DFT results

[DFT (r2SCAN)] Sc2AlH2 (space group I4/mmm), (112) face: work function φ = 3.02 eV
[DFT (r2SCAN)] K2ZnO2 (space group Ibam): mass density = 3.49 g/cc, energy above the convex hull of competing phases = -18 meV/atom, cohesive energy = 3.25 eV/atom [observed: density = 3.36 g/cm³ (single crystal, directly measured, not X-ray)]
[DFT (r2SCAN)] chalcopyrite-type zinc silicon phosphide: minimum anti-site pair energy = 1.35 eV
[r2SCAN+rVV10] CsMo6Te7 (space group R-3): enthalpy of formation = -0.46 eV/atom